Calculated properties

PBEsol predicts that CsTaTeO6 [P4122] has a volume of 15 Å3/atom.